{"formula": "a-Zr0.52Ba0.33Hf0.15O1.67", "xc": "r2SCAN with HSE06's shift", "remark": "a learned potential made the glass", "calculated E_Tauc [eV]": 5.24, "refractive index (633 nm)": 2.008}
{"formula": "amorphous Ge17As14Se69", "xc": "r2SCAN", "remark": "a learned potential made the glass", "DC dielectric constant": 8.43}
{"formula": "a-Te0.62Si0.2Ge0.18", "xc": "r2SCAN", "remark": "a learned potential made the glass", "DC dielectric constant": 15.7}
{"formula": "a-Hf0.83Ti0.09Zr0.08Ox", "xc": "r2SCAN+rVV10", "remark": "a learned potential made the glass", "density ρ [g cm⁻³]": 8.629, "modulus of elasticity in tension [GPa]": 148, "mean coordination of the cations": 6.32, "avg. bond length [Å]": 2.088, "formation energy per atom (E_form) [eV per atom]": -3.68}
{"formula": "a-In0.8Al0.11Sn0.09O1.55", "xc": "r2SCAN+rVV10", "remark": "a learned potential made the glass", "density ρ [g cm⁻³]": 6.519, "modulus of elasticity in tension [GPa]": 117, "mean coordination of the cations": 5.59, "avg. bond length [Å]": 2.122, "formation energy per atom (E_form) [eV per atom]": -1.93}
{"formula": "a-Ta0.59Y0.41O2.09", "xc": "r2SCAN+rVV10", "remark": "a learned potential made the glass", "density ρ [g cm⁻³]": 7.085, "modulus of elasticity in tension [GPa]": 97.5, "mean coordination of the cations": 6.30, "avg. bond length [Å]": 2.135, "formation energy per atom (E_form) [eV per atom]": -3.38}
{"formula": "amorphous Si50Sb11Te20Se19", "xc": "r2SCAN with HSE06's shift", "remark": "a learned potential made the glass", "refractive index (1550 nm)": 3.198}
{"formula": "a-Al0.54Si0.21Zr0.14Mg0.11O1.62", "xc": "r2SCAN with HSE06's shift", "remark": "a learned potential made the glass", "calculated E_Tauc [eV]": 5.62, "refractive index (633 nm)": 1.716}
{"formula": "amorphous Si59Al30Zr11 oxide", "xc": "r2SCAN+rVV10", "remark": "a learned potential made the glass", "density ρ [g cm⁻³]": 2.751, "modulus of elasticity in tension [GPa]": 75.9, "mean coordination of the cations": 4.22, "avg. bond length [Å]": 1.735, "formation energy per atom (E_form) [eV per atom]": -3.06}
{"formula": "amorphous hafnium aluminum oxynitride (Hf0.57Al0.43O1.254N0.354)", "xc": "r2SCAN+rVV10", "remark": "a learned potential made the glass", "density ρ [g cm⁻³]": 7.436, "modulus of elasticity in tension [GPa]": 158, "mean coordination of the cations": 5.44, "avg. bond length [Å]": 2.018, "formation energy per atom (E_form) [eV per atom]": -3.04}
{"formula": "a-Hf0.37Al0.33La0.3O1.69", "xc": "r2SCAN", "remark": "a learned potential made the glass", "DC dielectric constant": 17.9}
{"formula": "a-Hf0.61Al0.29Si0.1O1.86", "xc": "r2SCAN+rVV10", "remark": "a learned potential made the glass", "density ρ [g cm⁻³]": 7.353, "modulus of elasticity in tension [GPa]": 144, "mean coordination of the cations": 5.65, "avg. bond length [Å]": 2.002, "formation energy per atom (E_form) [eV per atom]": -3.51}